Task: estimate the transition-state theory on HSE06-D3(BJ)//r2SCAN+rVV10 result for SiH2I2 adsorbed on methylated a-SiO2 (SiOCH model) with 2.8 Si-CH3 and 1.4 OH per nm² (1.45 nm² periodic slab model) (remark: not checked against measurements; one patch of a glass that a learned potential made; the slab may have a lower form).
Answer: Arrhenius activation energy of molecular desorption (250 °C) 0.73 eV, log10 of the rate constant of molecular desorption in s⁻¹ (150 °C) 8.2, log10 of the rate constant of molecular desorption in s⁻¹ (250 °C) 9.9, log10 of the rate constant of molecular desorption in s⁻¹ (350 °C) 11.0 and log10 of the rate constant of molecular desorption in s⁻¹ (450 °C) 11.8